First-principles data

F on N's site next to Sc on Ga's site in wurtzite GaN (space group P63mc) (net spin 0 μB at charge +2 and 1 μB at charge +1) was studied in DD-r2SCAN + one-dimensional multiphonon theory with HSE06 coupling (remark: one charge is never the lowest (negative U); one vibration describes it poorly; such values missed their lab check badly, and real capture can be far faster), where its hole capture cross section by direct multiphonon emission at 300 K for the defect in charge state +1 equals 5.8e-23 cm². Within LAK on r2SCAN geometries, an In atom (bonded to 5 O; to 6 O without the defect; 2.50 Å from the defect) at an O vacancy (charge +2; the missing O was bonded to 3 In and 1 Ga; nearest metals In at 2.4 Å, In at 2.5 Å, In at 2.5 Å, Ga at 2.5 Å and Ga at 3.2 Å) in amorphous In-Ga-Zn oxide (In:Ga:Zn = 1:4:1) (remark: such values missed their lab check, which had only other elements; a learned potential made the glass; includes a lasting rearrangement of the glass) is found to have a ¹¹⁵In quadrupolar coupling constant C_Q of 123 MHz. Within r2SCAN ΔSCF on r2SCAN+rVV10 geometries, an O atom (bonded to C, and to Ti of the surface) of intact adsorbed EtCOOH on hydroxylated anatase TiO2(001), with 4.7 terminal OH per nm² (coverage 0.78 per nm²) (remark: the real surface's full reconstruction is left out) is found to have an O 1s binding energy (referenced to the vacuum level of the adsorbate-free surface, calibrated to one measured line) of 537.75 eV, a XPS chemical shift of O 1s from the substrate component of 2.10 eV, an initial-state component of the O 1s binding energy shift with respect to the substrate line of 0.52 eV and an O 1s XPS shift due to final-state effects, measured from the substrate's own peak of 1.58 eV. A surface Hf atom (bonded to 4 O, and to 3 F of the adsorbate; 0.8 Å below the adsorbate-free surface's top heavy atom) beside reacted MoF6 (split into F4Mo (on Hf and O) and 2 × F (on Hf)) on clean m-HfO₂(001) (surface concentration Γ = 0.95 nm⁻²) was studied in r2SCAN+rVV10 (remark: the surface is metastable, as it has a lower form; other products may be lower), where its shortest Hf–O bond length equals 1.93 Å, its longest Hf–O bond length equals 2.21 Å, its shortest Hf–F_ads bond distance equals 2.06 Å and its longest surface–adsorbate Hf–F bond equals 2.39 Å.